DFT results

Sn2Cr [#180] by PBEsol (remark: not the ground state) → transverse speed of sound in a polycrystal 1.998 km/s, elastic Debye temperature 245.4 K
Pb3BaS4 [#65], under uniaxial strain of -0.8% in the [010] direction by DSH → calculated smallest direct gap 1.405 eV
KClF2 [#166] by PBEsol → elastic constant C11 24.52 GPa, elastic constant C12 13.51 GPa, elastic constant C13 15.74 GPa, elastic constant C33 29.87 GPa, elastic constant C44 -1.42 GPa
SnGaPdLa [#160] by optB88-vdW → density of states within about 0.2 eV of the Fermi level 0.493 states/eV per atom, mean Fermi velocity 5.155 10⁵ m/s